{"formula": "InGaZnO₄ quenched into the amorphous state at 3 K ps⁻¹", "case": "Ga atom (bonded to 4 O at 1.82 to 1.85 Å), defect-free, quenched sample 3", "xc": "r²SCAN with semicore states", "remark": "such values missed their lab check; a learned potential made the glass; the sign means little, as η is near 1", "⁷¹Ga C_Q [MHz]": -10.3}